RuNi3CuAl5 [P4mm] by SevenNet-0 (machine-learned potential) => polycrystalline shear modulus in the Voigt-Reuss-Hill approximation 31.31 GPa, Hill-averaged Young's modulus 87.81 GPa, C11 174.9 GPa, C12 139.2 GPa, C13 138.2 GPa, C33 167.2 GPa
Ga2AlP2As [I-4m2], on the lattice of In2AlP2As by MACE-MPA-0 (machine-learned potential) => polycrystalline shear modulus in the Voigt-Reuss-Hill approximation 32.86 GPa, Hill-averaged Young's modulus 74.51 GPa, C11 84.60 GPa, C12 -0.66 GPa, C13 17.68 GPa, C33 66.36 GPa
ZrTi2CoSi4 (zirconium titanium cobalt silicide) [Pm] by PET-OMat-S (machine-learned potential) => polycrystalline shear modulus in the Voigt-Reuss-Hill approximation 67.00 GPa, Hill-averaged Young's modulus 172.5 GPa
wurtzite InSb by GGA-PBE (remark: doubtful) => polycrystalline shear modulus in the Voigt-Reuss-Hill approximation 18.39 GPa, Hill-averaged Young's modulus 47.36 GPa, C11 63.18 GPa, C12 29.17 GPa, C13 18.37 GPa, C33 76.89 GPa; vs experiment: InSb (zincblende, F-43m): shear modulus 24.2 GPa (isotropic polycrystal average), Young's modulus 61.9 GPa (isotropic polycrystal average)
anti-Ruddlesden-Popper Ca4Sb2O by LDA => polycrystalline shear modulus in the Voigt-Reuss-Hill approximation 38.83 GPa, Hill-averaged Young's modulus 94.83 GPa, C11 120.5 GPa, C12 26.16 GPa, C13 28.37 GPa
TaTiIr2 [P4/mmm] by MACE-MPA-0 (machine-learned potential) => polycrystalline shear modulus in the Voigt-Reuss-Hill approximation 93.21 GPa, Hill-averaged Young's modulus 250.5 GPa, C11 409.8 GPa, C12 171.5 GPa, C13 206.0 GPa, C33 423.2 GPa
Au3Cu3Sn5In intermetallic [P3m1] by MACE-MPA-0 (machine-learned potential) => polycrystalline shear modulus in the Voigt-Reuss-Hill approximation 17.53 GPa, Hill-averaged Young's modulus 48.50 GPa, C11 87.62 GPa, C12 65.38 GPa, C13 52.00 GPa, C33 110.6 GPa
MnHgSSe [P3m1] by MACE-MPA-0 (machine-learned potential) (remark: not the ground state) => polycrystalline shear modulus in the Voigt-Reuss-Hill approximation 10.40 GPa, Hill-averaged Young's modulus 28.91 GPa, C11 55.88 GPa, C12 38.50 GPa, C13 32.47 GPa, C33 74.46 GPa
NiCoGeSi [Pm] by MACE-MPA-0 (machine-learned potential) => polycrystalline shear modulus in the Voigt-Reuss-Hill approximation 71.86 GPa, Hill-averaged Young's modulus 187.8 GPa
Ti3NbSi8 (titanium niobium silicide) [Cm] by PET-MAD-S 1.6 (machine-learned potential) => polycrystalline shear modulus in the Voigt-Reuss-Hill approximation 100.7 GPa, Hill-averaged Young's modulus 241.3 GPa
ordered Cd0.5Zn0.5Te [I-42d] by Stillinger-Weber (force field) => polycrystalline shear modulus in the Voigt-Reuss-Hill approximation 20.31 GPa, Hill-averaged Young's modulus 53.39 GPa, C11 68.76 GPa, C12 35.02 GPa, C13 38.07 GPa, C33 71.00 GPa
BaMg4Si3 (barium magnesium silicide) [P4/mmm] by SevenNet-l3i5 (machine-learned potential) => polycrystalline shear modulus in the Voigt-Reuss-Hill approximation 22.59 GPa, Hill-averaged Young's modulus 59.11 GPa, C11 83.40 GPa, C12 34.58 GPa, C13 37.32 GPa, C33 77.45 GPa